Calculations on the recoil ejection of HfBr from the surface of initially clean amorphous HfO2 in which O is replaced by 2 Br, 0.8 per square nanometre (E_kick = 20.77 eV away from the surface along its normal, on HfBr as a whole incl. bridging ligands, single run, 5 Hf-O and 1 Br-Hf anchoring bonds, Hf 1.65 Å below the topmost atom, 1.19 nm² cell, 0 K, fragment tracked as kicked atoms with attached ligands, dissociated ones removed) with r2SCAN molecular dynamics (remark: a learned potential made the glass) yield a restoring (binding) force on the ejecting fragment at 119.21 fs of 2.70 eV/Å, a restoring (binding) force on the ejecting fragment at 145.34 fs of -1.49 eV/Å, a restoring (binding) force on the ejecting fragment at 172.34 fs of 4.89 eV/Å, a restoring (binding) force on the ejecting fragment at 205.34 fs of 4.58 eV/Å, a restoring (binding) force on the ejecting fragment at 249.28 fs of 0.12 eV/Å and a restoring (binding) force on the ejecting fragment at 291.28 fs of 3.47 eV/Å.